| crystal | space group | case | theory | remark | result |
|---|---|---|---|---|---|
| zinc-blende SiGe | F-43m, no. 216 | Ge_i, an ordered alloy, charge +1, spin 1/2, about Cs symmetry, nucleus: Si with 4 Ge at 2.40 to 2.41 Å, 4.58 Å from the atom with the most spin, mean of 2 alike | DD-PBE0 on HSE06 geometries | this charge is never the stable one | net spin on the atom (in its Voronoi cell) 0.026 electrons |
| Co at the Σ13 symmetric tilt grain boundary of fcc Cu with boundary plane (431) and tilt axis [-111] | - | Cu-site substitution, d = 1.3 Å from the GB plane, GB area per solute 0.98 nm² | r2SCAN | this method missed its lab check | segregation energy from a substitutional site in bulk Cu (negative if bound) 0.03 eV |
| Ti(N(CH3)2)Cl2 on Al-terminated Al3Ti(110) | - | - | rev-vdW-DF2 | - | shortest bond from adsorbate Ti to surface Ti 2.75 Å; shortest bond from adsorbate Ti to surface Al 2.83 Å; shortest bond from adsorbate N to surface Al 2.00 Å; shortest bond from adsorbate Cl to surface Al 2.44 Å; Ti-N bond length within the adsorbate 2.09 Å; C-N bond length within the adsorbate 1.48 Å |
| Si-Si scission by H2F3⁻(aq) (Si model cluster: SiH(SiH3)2-SiH3) | - | 3 extra explicit H2O, [etchant] = 1 M, associative pathway | ωB97M-V/SMD//B3LYP-D4 | this method missed its lab check; the change with temperature is unreliable | Gibbs energy barrier at 80 °C (largest rise from the reactants or any minimum reached first) 121.1 kJ/mol; log10 of the Eyring rate per bond in s⁻¹ (80 °C, 1 mol/L of etchant) -5.0 |
| an extra B atom in amorphous Ta2N | - | in one cell, at the highest saddle of the easiest endless path, with nearby atoms N 1.61, Ta 2.30, Ta 2.39, Ta 2.49, Ta 2.67, Ta 2.68 Å away, without zero-point energy | PBEsol on rescaled r²SCAN geometries | not checked against measurements; for H in metallic glasses such barriers are mostly above the measured ones; a learned potential made the glass | activation energy of permeation (per atom, from α-rhombohedral B) 1.12 eV; activation energy of diffusion 2.83 eV |
| the reaction cyclo[C(CH2CH3)CHCH(O)CHCH]* + O* → cyclo[C(CHCH3)CHCH(O)CHCH]* + OH* on Ru(10-11) | - | - | harmonic transition-state theory on rev-vdW-DF2 | this method missed its lab check on barriers | log10 of the forward rate constant in s⁻¹ (200 °C, per site at unit coverages) 0.7; log10 of the forward rate constant in s⁻¹ (300 °C, per site at unit coverages) 2.8; log10 of the forward rate constant in s⁻¹ (400 °C, per site at unit coverages) 4.3; log10 of the backward rate constant in s⁻¹ (300 °C, per site at unit coverages) 2.6 |
| dissociation of an isolated GaCl3(CO) molecule into GaCl2(CO) and Cl⁻ upon capture of a free electron | - | - | B2GP-PLYP-D3(BJ)//ωB97X-D3(BJ) | not checked against measurements | thermochemical threshold energy at 0 K 0.75 eV |
| 3C-SiC | - | Ir_Si, energetically preferred configuration in each charge state | DD-r²SCAN | not checked against measurements | isotropic principal value of the elastic dipole (positive if it expands the crystal) (charge +1, Fermi level at the valence band top) 7.9 eV |
| Lu2MgGe2 | P4/mbm | r2SCAN structure | r2SCAN | - | product ρλ of resistivity and mean free path (constant mean free path, along a) 41.9 ×10⁻¹⁶ Ω m²; product ρλ of resistivity and mean free path (constant mean free path, along c) 21.8 ×10⁻¹⁶ Ω m²; product ρλ of resistivity and mean free path (constant mean free path, from the conductivity's mean over directions) 32.1 ×10⁻¹⁶ Ω m² |
| the aqueous oxidation of the Si-Si bond of Si(SiH3)2(OH)-SiH3 (a cluster model of silicon) by H2O2 with NH3 | - | 3 further explicit waters, etchant at 1 mol/L, its parts already together, multistep oxidation | LC-ωPBE-D3(BJ)/SMD//B3LYP-D4 | this method missed its lab check; the change with temperature is unreliable | log10 of the Eyring rate per bond in s⁻¹ (80 °C, 1 mol/L of preassociated etchant) 0.7 |
| H interstitial in 1:4:1 (In:Ga:Zn) amorphous In-Ga-Zn oxide | - | model 4 (174 atoms/cell) | HSE06 | a learned potential made the glass; not checked against measurements; the RPA puts such levels lower in energy | transition level below conduction band (+1/-1, between each charge's most stable site, counting only the hydride at -1) -0.82 eV; transition level below conduction band (+1/-1, between each charge's most stable site) -0.33 eV |
| dissociation of gaseous ZrO(OH)2 into ZrO(OH) and OH | - | - | B2GP-PLYP-D3(BJ)//ωB97X-D3(BJ) | not checked against measurements | bond dissociation energy at 0 K 5.22 eV |
| gaseous Si(OH)(OtBu) | - | name: (tert-butoxo)(hydroxo)silicon | binary-encounter-Bethe (BEB) theory on Hartree-Fock orbitals with an ωB97M-V threshold | not checked against measurements | total electron-impact ionization cross section at 70 eV 16.2 Å²; total electron-impact ionization cross section at 100 eV 16.0 Å²; total electron-impact ionization cross section at 200 eV 12.9 Å²; total electron-impact ionization cross section at 500 eV 7.67 Å²; total electron-impact ionization cross section at 1000 eV 4.67 Å² |
| AsH3/bixbyite-Y2O3(111) (clean surface) | - | undissociated, 0.52 molecules/nm² | rev-vdW-DF2//r²SCAN+rVV10 | not checked against measurements; at best metastable, as a reacted form is lower in r2SCAN+rVV10 | adsorption energy (negative if bound) -0.48 eV |
| L12 TiPd3 | - | r²SCAN geometry | r2SCAN | - | mean Fermi velocity 4.56 ×10⁵ m/s |
| gaseous Ge(SiH3)2 | - | name: bis(silyl)germanium | binary-encounter-Bethe (BEB) theory on Hartree-Fock orbitals with an ωB97M-V threshold | not checked against measurements | electron-impact ionization rate coefficient (Maxwellian electrons, kT = 2 eV) 8e-16 m³/s; electron-impact ionization rate coefficient (Maxwellian electrons, kT = 3 eV) 5.1e-15 m³/s; electron-impact ionization rate coefficient (Maxwellian electrons, kT = 5 eV) 2.7e-14 m³/s; electron-impact ionization rate coefficient (Maxwellian electrons, kT = 10 eV) 1.2e-13 m³/s |
| porous organosilicate glass (SiCOH) with a CH3:Si ratio of 2:3 (Si27C18O45H54 model) | - | reaction Si-O + HCl → Si-Cl + H-O of one molecule with one Si-O bond, at one 1.63 Å bond picked for a low product, with the attacked Si bonded to 3 O and 1 C, and the leaving O to 2 Si at an angle of 151° to the bond, before the molecule comes | r²SCAN+rVV10 | the glass is a bond-switching model | Bader charge of the attacked Si 3.16 e; Bader charge of the leaving O -1.65 e |
| gaseous BH(NH2)2 | - | name: diaminoborane | B2GP-PLYP-D3(BJ)//ωB97X-D3(BJ) | - | vertical ionization energy 9.40 eV |
| dipolar dissociation (DD) channel e⁻ + SiH3SiH → H⁻ + [Si(SiH3)]⁺ + e⁻ (gas phase) | - | - | ωB97M-V//ωB97X-D3(BJ) | not checked against measurements | thermochemical threshold energy at 0 K 9.96 eV |
| amorphous Si4O5N2 network | - | reaction Si-N + NH3 → Si-NH2 + H-N of one molecule with one Si-N bond, for one typical Si–N bond of length 1.76 Å, Si bound to 3 O and 1 N, departing N bound to 3 Si, Si–N–Si angles of 111° and 119° to this bond | r²SCAN on r²SCAN+rVV10 geometries | barely checked against measurements; a learned potential made the glass; probably about 0.2 eV too low, to judge by coupled cluster on molecules; a higher saddle may lie on the way | transition-state energy (relative to the free gas and the empty glass) 2.77 eV; activation barrier (from the molecule's lowest state beside the bond) 2.58 eV |
| methylated amorphous SiO2 (a model of SiOCH), with 2.8 Si-CH3 and 1.4 OH per nm² | - | MoO2Cl2 adsorbed on a full inhibitor layer of butylphosphonic acid (bound by BuPO3H2 + OH* → PC4H10O3* + H2O; 0.7 per nm²), 1.45 nm² cell | transition-state theory on r²SCAN+rVV10 | not checked against measurements; one patch of a glass that a learned potential made; the slab may have a lower form; with estimated vibrations | Arrhenius activation energy of molecular desorption (400 °C) 0.77 eV; log10 of the prefactor of molecular desorption in s⁻¹ (400 °C) 17.3; log10 of the rate constant of molecular desorption in s⁻¹ (250 °C) 9.8; log10 of the rate constant of molecular desorption in s⁻¹ (400 °C) 11.5; log10 of the rate constant of molecular desorption in s⁻¹ (550 °C) 12.6 |
| hydroxylated m-ZrO2(-111) (4.5 μ-OH per nm²) | - | band of the rock of CH3 bonded to Si (mixed with the antisymmetric Si-C stretch of CH3 bonded to Si; the 3rd highest in wavenumber of 3 such; 2 modes per cell) at the reacting site after the step O-H* + SiMe3(NMe2) → O-SiMe3* + HNMe2, in-plane cell area of 1.3 nm² | rev-vdW-DF2 | such values missed their lab check in r2SCAN+rVV10; the product may have lower forms | harmonic wavenumber (intensity-weighted mean) 667 cm-1 |
| S substituting for Ru at the Σ7 (321)[-111] symmetric tilt grain boundary in CsCl-type RuAl | - | Ru-site substitution, d = 1.2 Å from the GB plane, GB area per solute 1.00 nm² | r2SCAN | not checked against measurements; the solute relaxes over 1 Å off that site | segregation energy from a substitutional site in bulk RuAl (negative if bound) -1.38 eV |
| wurtzite AlN alloyed with Mg and V at 16.7% and 8.33% of the cation sites, respectively | - | zero external stress, single Al36Mg8V4N48 SQS cell, concerted ferroelectric switching via layered hexagonal geometry | LDA | not checked against measurements | switching barrier 113.3 meV per formula unit; energy of the reversed state relative to the start, with the dopants left in place 6.6 meV per formula unit; spontaneous polarization (half the charge switched along c) 132.0 μC/cm² |